CaFe$_{2}$(HPO$_{4}$)(PO$_{4}$)$_{2}$ (space group P2$_{1}$/c, #14)
functional: r2SCAN+U
distance between the nearest hydrogen and oxygen atoms: 0.98 Å
distance between the nearest phosphorus and oxygen atoms: 1.50 Å
distance between the nearest iron and oxygen atoms: 1.92 Å
distance between the nearest calcium and oxygen atoms: 2.38 Å

Au6InAl3 (space group P21/m)
functional: DFT (r2SCAN)
distance between the nearest gold and aluminum atoms: 2.51 Å
distance between the nearest gold and indium atoms: 2.88 Å

Li2NiF4 (space group Imma)
functional: r2SCAN+U
distance between the nearest lithium and fluorine atoms: 1.88 Å
distance between the nearest nickel and fluorine atoms: 1.98 Å

NiCu$_{2}$Au (space group P4/mmm, #123)
functional: DFT (r2SCAN)
distance between the nearest nickel and copper atoms: 2.43 Å
distance between the nearest copper and gold atoms: 2.68 Å

Cs3CeU2S6 (space group C2/m)
functional: r2SCAN+rVV10
distance between the nearest uranium and sulfur atoms: 2.84 Å
distance between the nearest cerium and sulfur atoms: 2.88 Å
distance between the nearest cesium and sulfur atoms: 3.48 Å

AgNiSe$_{3}$ (space group C2/m, #12)
functional: DFT (r2SCAN)
distance between the nearest nickel and selenium atoms: 2.39 Å
distance between the nearest silver and selenium atoms: 2.65 Å

ScPt$_{2}$Cu (space group P4/mmm, #123)
functional: DFT (r2SCAN)
distance between the nearest platinum and copper atoms: 2.74 Å
distance between the nearest scandium and platinum atoms: 2.74 Å

MgRhSi$_{3}$ (space group Imm2, #44)
functional: DFT (r2SCAN)
distance between the nearest rhodium and silicon atoms: 2.37 Å
distance between the nearest magnesium and rhodium atoms: 2.89 Å

LaPd$_{3}$Se$_{4}$ (space group Pm$\bar{3}$n, #223)
functional: DFT (r2SCAN)
distance between the nearest palladium and selenium atoms: 2.50 Å
distance between the nearest lanthanum and selenium atoms: 3.07 Å

ordered Cs$_{0.5}$Na$_{0.5}$Br (space group P4/nmm, #129)
functional: r2SCAN+rVV10
distance between the nearest sodium and bromine atoms: 2.74 Å
distance between the nearest cesium and bromine atoms: 3.52 Å

NiPd3Cu4 (space group Immm)
functional: DFT (r2SCAN)
distance between the nearest nickel and copper atoms: 2.43 Å
minimum Cu–Cu interatomic distance: 2.49 Å
distance between the nearest nickel and palladium atoms: 2.54 Å
distance between the nearest palladium and copper atoms: 2.57 Å

La$_{6}$CuGa (space group I4/mmm, #139)
functional: DFT (r2SCAN)
distance between the nearest lanthanum and copper atoms: 3.20 Å
distance between the nearest lanthanum and gallium atoms: 3.20 Å
minimum La–La interatomic distance: 3.41 Å